Simulation summary

Within r2SCAN, an In atom (bonded to 5 O; 2.54 Å from the defect) at interstitial H (charge +1; as a hydroxyl; nearest metals In at 2.5 Å, Zn at 2.6 Å, Zn at 2.8 Å, Ga at 2.9 Å and Zn at 3.2 Å) in InGaZnO$_4$ (amorphous, low density, 5.53 g/cm³) (remark: such values missed their lab check, which had only other elements; a learned potential made the glass) is found to have a nuclear quadrupole interaction constant C_Q(¹¹⁵In) of -182 MHz and a quadrupole asymmetry parameter η of 0.77.